DFT results

[r2SCAN+rVV10] rhombohedral Ti8C5(0001)/orthorhombic BaCO3(100) junction, coincidence cell 2: shortest distance across = 1.27 Å, interface dipole = 2.24 eV
[r2SCAN+rVV10 with HSE06 band edges] AuCu3-type TmIn3(100) deposited on cubic CsF(100) (remark: this method failed a lab check: a barrier's change between two metals on one substrate; 4f levels left out): electron barrier = 0.821 eV, hole barrier = 6.52 eV